Relaxed structures from a DFT study of C at the Σ5 (210)[001] symmetric tilt grain boundary in fcc Ag

They can include metastable forms and reference structures, such as a clean host or a free molecule. Learned potentials proposed many of the starting structures, and made any amorphous part.

A periodic cell (Ag116C), relaxed in r2SCAN with the first 14 atoms held:
117
Lattice="8.2101 0 0 0 9.1792 0 0 0 27.2499" pbc="T T T"
Ag 0.471 8.306 0.432
Ag 5.667 8.309 0.444
Ag 3.072 3.769 0.56
Ag 7.18 5.92 0.774
Ag 1.117 1.717 1.297
Ag 5.042 1.726 1.302
Ag 3.082 6.402 1.29
Ag 5.042 6.316 25.948
Ag 3.082 1.812 25.96
Ag 1.117 6.306 25.952
Ag 7.18 1.331 26.476
Ag 3.072 8.359 26.69
Ag 0.471 3.717 26.818
Ag 5.667 3.719 26.806
Ag 0.996 4.588 2.228
Ag 5.153 4.586 2.22
Ag 3.078 9.09 2.203
Ag 7.178 0.131 2.446
Ag 7.184 2.813 3.061
Ag 0.969 7.331 3.066
Ag 5.18 7.329 3.077
Ag 3.07 2.731 3.172
Ag 3.072 5.521 4.019
Ag 7.176 5.535 3.992
Ag 1.064 0.913 4.093
Ag 5.079 0.918 4.098
Ag 5.134 3.68 4.945
Ag 1.008 3.678 4.963
Ag 3.072 8.241 4.971
Ag 7.172 8.244 5.037
Ag 1.015 6.436 5.848
Ag 3.061 1.84 5.918
Ag 7.18 1.833 5.864
Ag 5.121 6.431 5.868
Ag 3.071 4.604 6.763
Ag 7.165 4.602 6.767
Ag 1.016 9.167 6.83
Ag 5.116 9.169 6.839
Ag 1.002 2.763 7.725
Ag 5.126 2.762 7.678
Ag 3.066 7.343 7.742
Ag 7.163 7.332 7.778
Ag 3.055 0.923 8.647
Ag 7.172 0.923 8.638
Ag 1.001 5.527 8.571
Ag 5.115 5.534 8.642
Ag 3.097 3.676 9.491
Ag 7.125 3.701 9.514
Ag 1.003 8.249 9.587
Ag 5.114 8.258 9.593
Ag 5.145 1.887 10.422
Ag 0.967 1.795 10.508
Ag 2.986 6.471 10.511
Ag 7.203 6.4 10.604
Ag 1.032 4.47 11.165
Ag 7.208 0.007 11.385
Ag 3.038 0.069 11.357
Ag 5.052 4.661 11.392
Ag 3.101 2.818 12.28
Ag 7.095 2.933 12.338
Ag 4.925 7.394 12.394
C 7.156 7.338 12.692
Ag 1.149 7.878 12.862
Ag 5.164 0.898 13.032
Ag 2.673 5.416 13.143
Ag 7.983 5.381 13.372
Ag 2.639 0.839 14.104
Ag 7.762 0.923 14.068
Ag 5.263 5.362 14.164
Ag 1.112 3.199 14.509
Ag 3.2 7.402 14.941
Ag 7.1 7.496 14.941
Ag 5.167 2.767 14.957
Ag 5.133 0.087 15.831
Ag 7.235 4.542 15.939
Ag 3.125 4.608 15.855
Ag 1.062 9.045 16.07
Ag 3.049 1.847 16.723
Ag 7.267 1.81 16.728
Ag 1.043 6.352 16.694
Ag 5.175 6.428 16.807
Ag 1.073 3.637 17.646
Ag 5.148 3.643 17.685
Ag 3.148 8.236 17.727
Ag 7.163 8.241 17.713
Ag 5.147 0.921 18.611
Ag 3.09 5.492 18.595
Ag 7.221 5.491 18.63
Ag 1.054 0.917 18.673
Ag 3.099 2.734 19.518
Ag 7.208 2.732 19.49
Ag 1.04 7.335 19.505
Ag 5.157 7.325 19.562
Ag 1.055 4.567 20.424
Ag 5.14 4.569 20.422
Ag 3.105 9.174 20.472
Ag 7.194 9.176 20.462
Ag 3.084 6.42 21.329
Ag 1.043 1.834 21.4
Ag 5.146 1.83 21.385
Ag 7.207 6.415 21.385
Ag 7.195 3.644 22.218
Ag 3.094 3.639 22.286
Ag 1.027 8.26 22.277
Ag 5.154 8.259 22.295
Ag 3.088 0.92 23.227
Ag 7.192 0.935 23.249
Ag 1.082 5.494 23.159
Ag 5.094 5.502 23.152
Ag 3.08 7.317 24.076
Ag 0.978 2.735 24.186
Ag 5.195 2.731 24.18
Ag 7.194 7.396 24.179
Ag 7.185 4.716 24.804
Ag 3.088 4.496 25.049
Ag 1.002 9.175 25.019
Ag 5.162 9.169 25.026

A periodic cell (Ag116C), relaxed in r2SCAN with the first 14 atoms held:
117
Lattice="8.2101 0 0 0 9.1792 0 0 0 27.2499" pbc="T T T"
Ag 0.471 8.306 0.432
Ag 5.667 8.309 0.444
Ag 3.072 3.769 0.56
Ag 7.18 5.92 0.774
Ag 1.117 1.717 1.297
Ag 5.042 1.726 1.302
Ag 3.082 6.402 1.29
Ag 5.042 6.316 25.948
Ag 3.082 1.812 25.96
Ag 1.117 6.306 25.952
Ag 7.18 1.331 26.476
Ag 3.072 8.359 26.69
Ag 0.471 3.717 26.818
Ag 5.667 3.719 26.806
Ag 1.005 4.591 2.227
Ag 5.158 4.585 2.219
Ag 3.087 9.09 2.206
Ag 7.186 0.135 2.442
Ag 7.194 2.817 3.062
Ag 0.981 7.336 3.068
Ag 5.191 7.328 3.073
Ag 3.083 2.731 3.17
Ag 3.09 5.524 4.021
Ag 7.191 5.54 3.987
Ag 1.083 0.916 4.093
Ag 5.096 0.92 4.099
Ag 5.157 3.685 4.945
Ag 1.027 3.681 4.962
Ag 3.095 8.243 4.974
Ag 7.193 8.252 5.031
Ag 1.043 6.439 5.846
Ag 3.086 1.844 5.919
Ag 7.206 1.837 5.862
Ag 5.145 6.438 5.866
Ag 3.103 4.603 6.764
Ag 7.196 4.614 6.764
Ag 1.053 9.169 6.832
Ag 5.138 9.174 6.84
Ag 1.038 2.768 7.724
Ag 5.158 2.767 7.676
Ag 3.104 7.341 7.759
Ag 7.2 7.346 7.758
Ag 7.208 0.928 8.63
Ag 1.062 5.534 8.571
Ag 5.144 5.539 8.636
Ag 3.094 0.927 8.654
Ag 3.141 3.7 9.51
Ag 7.166 3.687 9.494
Ag 1.058 8.252 9.591
Ag 5.149 8.262 9.596
Ag 5.128 1.889 10.422
Ag 1.081 1.804 10.506
Ag 7.273 6.475 10.511
Ag 3.064 6.407 10.595
Ag 1.026 4.478 11.163
Ag 7.233 0.069 11.35
Ag 3.061 0.022 11.402
Ag 5.211 4.668 11.392
Ag 7.167 2.829 12.283
Ag 3.168 2.929 12.331
Ag 5.338 7.399 12.395
C 3.107 7.336 12.676
Ag 0.915 7.888 12.877
Ag 5.123 0.905 13.032
Ag 7.597 5.428 13.143
Ag 2.291 5.381 13.366
Ag 7.65 0.843 14.095
Ag 2.54 0.942 14.097
Ag 5.009 5.365 14.168
Ag 0.943 3.211 14.501
Ag 7.074 7.411 14.942
Ag 3.161 7.495 14.937
Ag 5.085 2.769 14.96
Ag 5.131 0.091 15.83
Ag 3.027 4.543 15.93
Ag 7.145 4.615 15.86
Ag 1.003 9.049 16.07
Ag 3.004 1.819 16.75
Ag 7.22 1.852 16.713
Ag 1.011 6.357 16.7
Ag 5.097 6.437 16.803
Ag 0.983 3.643 17.649
Ag 5.119 3.65 17.685
Ag 3.105 8.241 17.719
Ag 7.119 8.247 17.723
Ag 5.117 0.925 18.612
Ag 3.047 5.494 18.611
Ag 7.174 5.498 18.613
Ag 1.006 0.922 18.674
Ag 3.061 2.739 19.51
Ag 7.166 2.736 19.503
Ag 1.002 7.339 19.507
Ag 5.123 7.332 19.561
Ag 1.016 4.57 20.425
Ag 5.112 4.575 20.423
Ag 3.073 0 20.468
Ag 7.165 0.002 20.47
Ag 3.058 6.425 21.33
Ag 1.014 1.836 21.402
Ag 5.117 1.835 21.385
Ag 7.18 6.418 21.385
Ag 7.171 3.649 22.224
Ag 3.069 3.641 22.282
Ag 1.006 8.261 22.277
Ag 5.133 8.264 22.296
Ag 3.072 0.924 23.225
Ag 1.065 5.498 23.159
Ag 5.076 5.503 23.154
Ag 7.175 0.937 23.253
Ag 3.068 7.317 24.074
Ag 0.963 2.737 24.188
Ag 5.18 2.736 24.178
Ag 7.182 7.402 24.184
Ag 7.177 4.722 24.809
Ag 3.079 4.494 25.049
Ag 0.994 9.174 25.018
Ag 5.154 9.174 25.027

A periodic cell (Ag116C), relaxed in r2SCAN with the first 14 atoms held:
117
Lattice="8.2101 0 0 0 9.1792 0 0 0 27.2499" pbc="T T T"
Ag 0.471 8.306 0.432
Ag 5.667 8.309 0.444
Ag 3.072 3.769 0.56
Ag 7.18 5.92 0.774
Ag 1.117 1.717 1.297
Ag 5.042 1.726 1.302
Ag 3.082 6.402 1.29
Ag 5.042 6.316 25.948
Ag 3.082 1.812 25.96
Ag 1.117 6.306 25.952
Ag 7.18 1.331 26.476
Ag 3.072 8.359 26.69
Ag 0.471 3.717 26.818
Ag 5.667 3.719 26.806
Ag 1 4.581 2.232
Ag 5.155 4.576 2.222
Ag 3.08 9.088 2.201
Ag 7.183 0.132 2.439
Ag 7.187 2.806 3.07
Ag 0.971 7.325 3.06
Ag 5.187 7.323 3.068
Ag 3.075 2.723 3.176
Ag 3.083 5.511 4.015
Ag 7.183 5.526 3.987
Ag 1.073 0.902 4.102
Ag 5.09 0.912 4.098
Ag 1.018 3.667 4.973
Ag 5.147 3.668 4.955
Ag 3.085 8.234 4.961
Ag 7.186 8.242 5.022
Ag 1.03 6.427 5.835
Ag 3.07 1.824 5.927
Ag 7.197 1.821 5.874
Ag 5.133 6.423 5.854
Ag 3.093 4.582 6.764
Ag 7.175 4.586 6.771
Ag 5.128 9.163 6.833
Ag 1.034 9.149 6.859
Ag 1.021 2.734 7.743
Ag 5.142 2.724 7.689
Ag 3.08 7.332 7.713
Ag 7.19 7.327 7.731
Ag 1.036 5.49 8.529
Ag 5.128 5.529 8.618
Ag 3.06 0.877 8.672
Ag 7.205 0.881 8.656
Ag 3.135 3.642 9.495
Ag 7.131 3.648 9.504
Ag 5.133 8.257 9.589
Ag 1.028 8.212 9.664
Ag 1.025 1.777 10.539
Ag 5.137 1.848 10.451
Ag 3.079 6.445 10.462
Ag 7.183 6.435 10.466
Ag 1.03 4.408 11.153
Ag 3.056 0.043 11.438
Ag 7.215 0.036 11.435
Ag 5.125 4.705 11.383
C 1.024 6.621 11.518
Ag 3.189 2.919 12.319
Ag 7.072 2.938 12.329
Ag 5.131 7.397 12.326
Ag 5.142 0.844 13.077
Ag 2.56 5.587 13.137
Ag 7.732 5.599 13.143
Ag 1.038 8.099 13.127
Ag 2.613 1.022 14.164
Ag 7.677 1.026 14.15
Ag 5.146 5.428 14.159
Ag 1.034 3.374 14.309
Ag 5.131 2.818 14.92
Ag 3.229 7.525 14.945
Ag 7.038 7.538 14.936
Ag 3.047 4.643 15.807
Ag 7.229 4.643 15.812
Ag 5.131 0.176 15.88
Ag 1.032 9.105 16.06
Ag 1.028 6.424 16.672
Ag 3.041 1.927 16.779
Ag 7.232 1.924 16.769
Ag 5.139 6.484 16.798
Ag 1.03 3.712 17.623
Ag 5.136 3.722 17.655
Ag 3.125 8.312 17.735
Ag 7.144 8.317 17.729
Ag 5.131 0.989 18.641
Ag 3.067 5.543 18.567
Ag 7.201 5.545 18.584
Ag 1.032 0.98 18.668
Ag 3.08 2.8 19.526
Ag 7.19 2.796 19.511
Ag 1.021 7.385 19.49
Ag 5.143 7.377 19.55
Ag 1.034 4.617 20.412
Ag 5.128 4.62 20.409
Ag 3.084 0.045 20.478
Ag 7.183 0.046 20.476
Ag 3.072 6.458 21.314
Ag 1.027 1.875 21.403
Ag 5.132 1.874 21.393
Ag 7.193 6.453 21.369
Ag 7.184 3.684 22.226
Ag 3.083 3.678 22.284
Ag 1.016 8.289 22.274
Ag 5.143 8.291 22.29
Ag 5.088 5.531 23.149
Ag 3.08 0.95 23.228
Ag 1.071 5.522 23.152
Ag 7.184 0.963 23.261
Ag 3.075 7.333 24.072
Ag 0.972 2.755 24.188
Ag 5.186 2.752 24.178
Ag 7.187 7.417 24.178
Ag 7.181 4.737 24.811
Ag 1.002 0.007 25.019
Ag 5.154 0.002 25.025
Ag 3.082 4.505 25.049

A periodic cell (Ag116C), relaxed in r2SCAN with the first 14 atoms held:
117
Lattice="8.2101 0 0 0 9.1792 0 0 0 27.2499" pbc="T T T"
Ag 0.471 8.306 0.432
Ag 5.667 8.309 0.444
Ag 3.072 3.769 0.56
Ag 7.18 5.92 0.774
Ag 1.117 1.717 1.297
Ag 5.042 1.726 1.302
Ag 3.082 6.402 1.29
Ag 5.042 6.316 25.948
Ag 3.082 1.812 25.96
Ag 1.117 6.306 25.952
Ag 7.18 1.331 26.476
Ag 3.072 8.359 26.69
Ag 0.471 3.717 26.818
Ag 5.667 3.719 26.806
Ag 0.999 4.585 2.233
Ag 5.156 4.581 2.224
Ag 3.082 9.086 2.203
Ag 7.182 0.13 2.444
Ag 7.189 2.811 3.068
Ag 0.974 7.325 3.068
Ag 5.187 7.324 3.075
Ag 3.076 2.727 3.172
Ag 3.08 5.516 4.025
Ag 7.184 5.529 3.996
Ag 1.073 0.908 4.094
Ag 5.085 0.915 4.098
Ag 1.018 3.673 4.975
Ag 5.144 3.675 4.955
Ag 3.083 8.232 4.969
Ag 7.184 8.236 5.031
Ag 3.071 1.836 5.918
Ag 7.194 1.827 5.862
Ag 1.028 6.423 5.859
Ag 5.134 6.421 5.871
Ag 3.089 4.588 6.778
Ag 7.18 4.59 6.78
Ag 1.034 9.155 6.829
Ag 5.126 9.161 6.828
Ag 5.143 2.74 7.692
Ag 3.082 7.329 7.743
Ag 1.019 2.74 7.754
Ag 7.182 7.326 7.762
Ag 3.066 0.906 8.643
Ag 7.196 0.908 8.631
Ag 1.028 5.513 8.579
Ag 5.131 5.523 8.651
Ag 3.125 3.671 9.508
Ag 7.14 3.675 9.518
Ag 1.026 8.22 9.605
Ag 5.132 8.239 9.573
Ag 5.133 1.865 10.449
Ag 1.02 1.759 10.541
Ag 3.019 6.419 10.546
Ag 7.241 6.418 10.563
Ag 1.03 4.479 11.173
Ag 5.126 4.663 11.427
Ag 3.087 9.159 11.35
Ag 7.177 9.154 11.351
Ag 3.182 2.893 12.325
Ag 7.072 2.905 12.335
Ag 5.123 7.367 12.308
Ag 1.032 7.788 12.748
C 1.018 2.134 12.769
Ag 5.131 0.809 13.071
Ag 2.543 5.471 13.212
Ag 7.76 5.466 13.232
Ag 2.503 0.846 14.015
Ag 7.76 0.849 14.012
Ag 5.149 5.444 14.181
Ag 1.036 3.3 14.656
Ag 5.146 2.807 14.894
Ag 3.182 7.493 14.916
Ag 7.095 7.497 14.919
Ag 5.139 0.13 15.817
Ag 3.113 4.658 15.895
Ag 7.169 4.655 15.909
Ag 1.032 9.066 16.078
Ag 3.033 1.875 16.68
Ag 7.245 1.873 16.682
Ag 1.032 6.383 16.686
Ag 5.141 6.49 16.817
Ag 1.036 3.678 17.624
Ag 5.135 3.67 17.667
Ag 3.13 8.292 17.718
Ag 7.145 8.296 17.719
Ag 5.132 0.958 18.599
Ag 3.075 5.536 18.609
Ag 7.198 5.537 18.63
Ag 1.037 0.963 18.661
Ag 3.083 2.771 19.497
Ag 7.189 2.767 19.483
Ag 1.025 7.37 19.491
Ag 5.143 7.371 19.556
Ag 1.038 4.596 20.415
Ag 5.128 4.599 20.415
Ag 3.088 0.03 20.469
Ag 7.184 0.033 20.466
Ag 3.076 6.452 21.329
Ag 1.03 1.86 21.39
Ag 5.134 1.857 21.375
Ag 7.194 6.445 21.386
Ag 7.184 3.667 22.216
Ag 3.083 3.663 22.276
Ag 1.017 8.278 22.274
Ag 5.146 8.282 22.294
Ag 5.087 5.517 23.149
Ag 3.08 0.94 23.224
Ag 1.072 5.515 23.153
Ag 7.185 0.953 23.253
Ag 3.076 7.328 24.078
Ag 0.974 2.75 24.175
Ag 5.185 2.747 24.171
Ag 7.188 7.412 24.189
Ag 7.181 4.729 24.806
Ag 1.001 0.001 25.018
Ag 5.155 0.001 25.026
Ag 3.083 4.503 25.046

A periodic cell (Ag116C), relaxed in r2SCAN with the first 14 atoms held:
117
Lattice="8.2101 0 0 0 9.1792 0 0 0 27.2499" pbc="T T T"
Ag 0.471 8.306 0.432
Ag 5.667 8.309 0.444
Ag 3.072 3.769 0.56
Ag 7.18 5.92 0.774
Ag 1.117 1.717 1.297
Ag 5.042 1.726 1.302
Ag 3.082 6.402 1.29
Ag 5.042 6.316 25.948
Ag 3.082 1.812 25.96
Ag 1.117 6.306 25.952
Ag 7.18 1.331 26.476
Ag 3.072 8.359 26.69
Ag 0.471 3.717 26.818
Ag 5.667 3.719 26.806
Ag 1.002 4.59 2.234
Ag 5.154 4.584 2.221
Ag 3.082 9.089 2.204
Ag 7.182 0.134 2.444
Ag 7.188 2.817 3.062
Ag 0.974 7.332 3.068
Ag 5.185 7.328 3.075
Ag 3.075 2.733 3.171
Ag 3.083 5.526 4.023
Ag 7.182 5.538 3.99
Ag 1.073 0.916 4.092
Ag 5.086 0.921 4.098
Ag 5.146 3.686 4.949
Ag 1.017 3.683 4.971
Ag 3.083 8.242 4.972
Ag 7.182 8.246 5.034
Ag 3.075 1.848 5.916
Ag 7.191 1.841 5.86
Ag 1.028 6.441 5.854
Ag 5.133 6.437 5.873
Ag 3.089 4.609 6.769
Ag 7.178 4.613 6.771
Ag 1.034 9.176 6.826
Ag 5.125 9.174 6.838
Ag 1.02 2.766 7.741
Ag 5.143 2.764 7.682
Ag 3.091 7.346 7.752
Ag 7.171 7.343 7.773
Ag 3.073 0.92 8.638
Ag 7.19 0.921 8.623
Ag 1.028 5.529 8.564
Ag 5.129 5.541 8.651
Ag 3.124 3.688 9.508
Ag 7.139 3.694 9.515
Ag 1.029 8.224 9.566
Ag 5.13 8.271 9.622
Ag 5.135 1.863 10.426
Ag 1.023 1.843 10.486
Ag 3.032 6.439 10.549
Ag 7.23 6.437 10.568
Ag 1.031 4.523 11.167
Ag 3.044 0.013 11.377
Ag 7.218 0.007 11.37
Ag 5.128 4.677 11.426
Ag 3.175 2.871 12.297
Ag 7.087 2.878 12.307
Ag 5.122 7.38 12.332
C 1.017 0.68 12.409
Ag 1.031 7.661 12.749
Ag 5.132 0.831 13.047
Ag 2.548 5.39 13.233
Ag 7.75 5.386 13.25
Ag 2.544 0.904 14.089
Ag 7.717 0.897 14.089
Ag 5.147 5.43 14.189
Ag 1.035 3.252 14.575
Ag 5.147 2.791 14.899
Ag 3.168 7.462 14.917
Ag 7.115 7.458 14.925
Ag 5.144 0.109 15.799
Ag 3.099 4.609 15.892
Ag 7.186 4.615 15.908
Ag 1.034 9.061 16.098
Ag 3.044 1.858 16.706
Ag 7.239 1.859 16.708
Ag 1.036 6.37 16.687
Ag 5.141 6.471 16.81
Ag 1.037 3.661 17.642
Ag 5.137 3.669 17.676
Ag 3.14 8.279 17.716
Ag 7.139 8.282 17.717
Ag 5.134 0.948 18.605
Ag 3.073 5.522 18.602
Ag 7.203 5.523 18.625
Ag 1.037 0.951 18.676
Ag 3.088 2.76 19.505
Ag 7.187 2.756 19.492
Ag 1.027 7.362 19.495
Ag 5.144 7.357 19.553
Ag 1.04 4.587 20.421
Ag 5.128 4.593 20.421
Ag 3.091 0.019 20.47
Ag 7.183 0.022 20.468
Ag 3.076 6.441 21.326
Ag 5.135 1.85 21.382
Ag 1.03 1.853 21.398
Ag 7.196 6.434 21.383
Ag 7.185 3.661 22.22
Ag 3.085 3.655 22.281
Ag 1.019 8.273 22.275
Ag 5.146 8.274 22.293
Ag 3.082 0.934 23.224
Ag 1.073 5.508 23.154
Ag 5.087 5.513 23.154
Ag 7.185 0.947 23.252
Ag 3.075 7.322 24.076
Ag 0.972 2.743 24.183
Ag 5.186 2.74 24.177
Ag 7.189 7.405 24.183
Ag 7.182 4.727 24.807
Ag 3.081 4.5 25.047
Ag 1 9.178 25.019
Ag 5.156 9.175 25.025

A periodic cell (Ag116C), relaxed in r2SCAN with the first 14 atoms held:
117
Lattice="8.2101 0 0 0 9.1792 0 0 0 27.2499" pbc="T T T"
Ag 0.471 8.306 0.432
Ag 5.667 8.309 0.444
Ag 3.072 3.769 0.56
Ag 7.18 5.92 0.774
Ag 1.117 1.717 1.297
Ag 5.042 1.726 1.302
Ag 3.082 6.402 1.29
Ag 5.042 6.316 25.948
Ag 3.082 1.812 25.96
Ag 1.117 6.306 25.952
Ag 7.18 1.331 26.476
Ag 3.072 8.359 26.69
Ag 0.471 3.717 26.818
Ag 5.667 3.719 26.806
Ag 1.001 4.592 2.224
Ag 5.155 4.588 2.22
Ag 3.082 9.09 2.201
Ag 7.182 0.135 2.442
Ag 7.189 2.817 3.057
Ag 0.975 7.336 3.064
Ag 5.186 7.334 3.074
Ag 3.078 2.732 3.17
Ag 3.081 5.527 4.013
Ag 7.184 5.542 3.979
Ag 1.073 0.915 4.09
Ag 5.089 0.921 4.103
Ag 5.147 3.685 4.942
Ag 1.018 3.684 4.955
Ag 3.083 8.245 4.968
Ag 7.184 8.252 5.032
Ag 1.031 6.442 5.839
Ag 3.072 1.843 5.917
Ag 7.195 1.839 5.859
Ag 5.134 6.439 5.861
Ag 3.088 4.612 6.751
Ag 7.183 4.618 6.751
Ag 1.035 9.17 6.833
Ag 5.128 9.172 6.846
Ag 1.02 2.768 7.719
Ag 5.144 2.766 7.667
Ag 3.084 7.351 7.741
Ag 7.185 7.348 7.762
Ag 7.197 0.915 8.629
Ag 1.032 5.55 8.553
Ag 5.131 5.553 8.629
Ag 3.069 0.912 8.652
Ag 3.119 3.689 9.463
Ag 7.15 3.698 9.467
Ag 1.029 8.238 9.623
Ag 5.134 8.242 9.618
Ag 5.142 1.858 10.386
Ag 1.023 1.793 10.509
Ag 3.038 6.462 10.558
Ag 7.229 6.453 10.571
Ag 1.031 4.508 11.122
Ag 5.129 4.71 11.328
Ag 3.069 0.018 11.389
Ag 7.203 0.006 11.375
Ag 3.049 2.858 12.251
Ag 7.22 2.878 12.256
Ag 5.123 7.422 12.425
Ag 1.04 7.844 12.807
C 5.133 3.241 12.995
Ag 5.153 0.914 13.061
Ag 2.49 5.442 13.216
Ag 7.817 5.447 13.241
Ag 7.774 0.845 14.033
Ag 2.547 0.845 14.069
Ag 5.147 5.309 14.141
Ag 1.038 3.221 14.511
Ag 3.198 7.433 14.908
Ag 7.051 7.453 14.894
Ag 5.101 2.737 15.122
Ag 5.119 0.052 15.854
Ag 3.058 4.607 15.903
Ag 7.199 4.594 15.911
Ag 1.028 9.023 16.067
Ag 7.26 1.813 16.721
Ag 1.016 6.355 16.693
Ag 2.993 1.817 16.754
Ag 5.134 6.422 16.783
Ag 1.022 3.635 17.649
Ag 5.126 3.649 17.736
Ag 3.115 8.228 17.73
Ag 7.141 8.236 17.721
Ag 5.127 0.917 18.603
Ag 3.064 5.491 18.614
Ag 7.19 5.491 18.633
Ag 1.022 0.903 18.682
Ag 3.066 2.732 19.529
Ag 7.19 2.73 19.506
Ag 1.014 7.326 19.508
Ag 5.138 7.323 19.55
Ag 1.031 4.567 20.43
Ag 5.12 4.574 20.442
Ag 3.087 9.169 20.474
Ag 7.172 9.171 20.47
Ag 3.067 6.422 21.338
Ag 1.023 1.827 21.405
Ag 5.129 1.828 21.376
Ag 7.189 6.417 21.394
Ag 7.181 3.645 22.227
Ag 3.076 3.638 22.292
Ag 1.013 8.257 22.278
Ag 5.14 8.256 22.298
Ag 3.08 0.92 23.227
Ag 1.07 5.494 23.162
Ag 5.083 5.502 23.16
Ag 7.179 0.933 23.254
Ag 3.071 7.317 24.082
Ag 0.968 2.735 24.188
Ag 5.184 2.731 24.172
Ag 7.188 7.4 24.19
Ag 7.18 4.721 24.808
Ag 3.08 4.497 25.05
Ag 0.998 9.172 25.018
Ag 5.157 9.169 25.029

A periodic cell (Ag115C), relaxed in r2SCAN with the first 14 atoms held:
116
Lattice="8.2101 0 0 0 9.1792 0 0 0 27.2499" pbc="T T T"
Ag 0.471 8.306 0.432
Ag 5.667 8.309 0.444
Ag 3.072 3.769 0.56
Ag 7.18 5.92 0.774
Ag 1.117 1.717 1.297
Ag 5.042 1.726 1.302
Ag 3.082 6.402 1.29
Ag 5.042 6.316 25.948
Ag 3.082 1.812 25.96
Ag 1.117 6.306 25.952
Ag 7.18 1.331 26.476
Ag 3.072 8.359 26.69
Ag 0.471 3.717 26.818
Ag 5.667 3.719 26.806
Ag 1.003 4.606 2.228
Ag 5.155 4.604 2.213
Ag 3.089 9.093 2.222
Ag 7.175 0.129 2.462
Ag 7.192 2.824 3.052
Ag 0.979 7.349 3.095
Ag 5.178 7.341 3.109
Ag 3.076 2.735 3.173
Ag 3.085 5.547 4.036
Ag 7.181 5.56 4
Ag 1.073 0.918 4.107
Ag 5.092 0.936 4.147
Ag 5.149 3.723 4.912
Ag 1.017 3.701 4.956
Ag 3.112 8.258 5.021
Ag 7.148 8.26 5.079
Ag 3.062 1.862 5.938
Ag 7.206 1.858 5.878
Ag 1.03 6.454 5.878
Ag 5.13 6.464 5.966
Ag 3.084 4.648 6.792
Ag 7.187 4.66 6.789
Ag 1.031 9.134 6.833
Ag 5.126 0.058 6.978
Ag 5.149 2.897 7.576
Ag 1.019 2.825 7.727
Ag 3.068 7.358 7.838
Ag 7.199 7.353 7.858
Ag 7.361 0.908 8.64
Ag 1.034 5.561 8.591
Ag 2.89 0.904 8.663
Ag 5.121 5.542 8.765
Ag 3.029 3.679 9.568
Ag 7.236 3.69 9.571
Ag 5.135 8.211 9.694
Ag 1.026 8.093 9.888
Ag 5.131 1.797 10.001
Ag 1.029 1.977 10.771
C 5.126 6.438 10.932
Ag 1.03 4.776 11.21
Ag 5.131 4.315 11.342
Ag 3.102 0.199 11.368
Ag 7.167 0.209 11.356
Ag 3.112 6.484 11.847
Ag 7.156 6.495 11.813
Ag 5.134 1.803 12.614
Ag 2.913 3.549 12.924
Ag 7.35 3.557 12.935
Ag 1.026 8.217 12.906
Ag 5.139 8.179 12.984
Ag 5.137 5.428 13.927
Ag 1.032 5.53 13.886
Ag 2.963 0.887 14.067
Ag 7.306 0.886 14.061
Ag 3.082 7.304 14.794
Ag 7.189 7.304 14.794
Ag 1.029 2.759 14.909
Ag 5.138 2.804 15.066
Ag 3.058 4.582 15.759
Ag 7.216 4.586 15.767
Ag 1.031 9.117 15.842
Ag 5.134 9.16 15.751
Ag 1.027 6.401 16.689
Ag 5.137 6.4 16.661
Ag 3.065 1.827 16.773
Ag 7.206 1.826 16.77
Ag 3.101 8.232 17.625
Ag 7.17 8.234 17.62
Ag 1.032 3.671 17.665
Ag 5.135 3.687 17.703
Ag 3.08 5.5 18.547
Ag 1.031 0.894 18.591
Ag 5.133 0.901 18.558
Ag 7.188 5.5 18.561
Ag 3.078 2.74 19.516
Ag 7.193 2.738 19.5
Ag 1.023 7.332 19.472
Ag 5.14 7.326 19.472
Ag 1.034 4.582 20.406
Ag 5.127 4.585 20.416
Ag 3.085 9.168 20.418
Ag 7.181 9.169 20.408
Ag 5.133 1.825 21.35
Ag 3.079 6.425 21.302
Ag 1.028 1.823 21.363
Ag 7.187 6.418 21.351
Ag 7.185 3.648 22.214
Ag 1.017 8.257 22.246
Ag 5.142 8.26 22.249
Ag 3.081 3.64 22.274
Ag 1.073 5.5 23.144
Ag 5.087 5.505 23.147
Ag 3.081 0.919 23.206
Ag 7.183 0.929 23.22
Ag 3.077 7.318 24.064
Ag 0.97 2.73 24.169
Ag 5.188 2.727 24.163
Ag 7.185 7.396 24.156
Ag 7.183 4.719 24.802
Ag 3.081 4.494 25.041
Ag 0.995 9.166 25.004
Ag 5.158 9.166 25.009
